Computed values

Within DFT (r2SCAN), Na2HOBr (P21/m) is found to have a CBM effective mass of 0.38 m₀.
Within r²SCAN+D3(BJ)-ATM, PdLiCsF6 (P312) (remark: doubtful) is found to have a CBM effective mass of 4.88 m₀.
NaIn3P2Se2 (P-4m2) was studied in OFR2, where its CBM effective mass equals 0.12 m₀.
Within DFT (PBEsol), Mg2Si2PSb2As (C2) is found to have a CBM effective mass of 0.17 m₀.
Within DFT-LDA, SrPtWO6 (P312) is found to have a CBM effective mass of 2.46 m₀.
SnK2Cl6 (P-3m1) was studied in DFT-LDA (remark: doubtful: it relaxed to a cell whose proportions differ from the given one's by over 8%), where its CBM effective mass equals 0.46 m₀.
Within r²SCAN+SOC, ordered Mg0.5Hg0.5S (Pmn21) is found to have a CBM effective mass of 0.20 m₀.
LiIrS2 (P-3m1) was studied in DFT (r2SCAN) (remark: doubtful), where its CBM effective mass equals 0.59 m₀.